Computed values

compound; system; theory; remark; average Ba–ligand bond length [Å]; shortest bond distance involving barium [Å]; Ba effective coordination number; maximum Ba displacement from the ideal position [Å]; average Ca–ligand bond length [Å]; shortest bond distance involving calcium [Å]
perovskite BaTiO₃:Ca,Hf (6 Ca_Ba + 6 Hf_Ti per 8 f.u.); one SQS, stress-free, space group Cc; r2SCAN+rVV10; not checked against measurements; 2.810; 2.585; 9.9; 0.07; 2.473; 2.299